First-principles data

L12 FeNi3, ε_biax = -1.2% in the (001) plane
functional: CHGNet 0.3.0 (machine-learned potential)
energy difference ΔE with respect to the unstrained lattice: 1.142 meV/atom
mean in-plane normal stress in the tension-positive convention: -1.359 GPa

ordered Al0.5In1.5O3 [R3], ε_biax = -0.8% in the (11-20) plane
functional: DFT-PBE
energy difference ΔE with respect to the unstrained lattice: 1.438 meV/atom
mean in-plane normal stress in the tension-positive convention: -2.163 GPa